Calculated properties

According to PET-OMAD-S (machine-learned potential), Ag2CdGeS2Se2 (Fmm2) (remark: without LO-TO splitting) has an ω_max(Γ) of 337 cm-1.
At the r2SCAN+SOC level, cubic NaScRuH₆ (No. 216) shows a formation energy from the elements of -0.50 eV per atom.
According to PBEsol, rhombohedral Zn₄STe₃ (No. 160) has a lowest ω_opt(Γ) (< 0 if imaginary) of 34.58 cm-1, an orientation-averaged phonon thermal conductivity at room temperature of 7.060 W/(m K), a κL perpendicular to c at room temperature of 7.069 W/(m K), a lattice thermal conductivity parallel to c (300 K) of 7.042 W/(m K) and an isotopically pure lattice thermal conductivity κ_pure at room temperature, averaged over x, y and z of 7.251 W/(m K).
According to r2SCAN, tetragonal LuScZnIn (No. 139) (-3% biaxial strain in the (110) plane) has a DOS near EF (about ±0.2 eV) of 0.630 states/eV per atom, a strain-induced change in total energy of 10.31 meV per atom and a mean in-plane stress σ∥ (positive = tensile) of -2.433 GPa.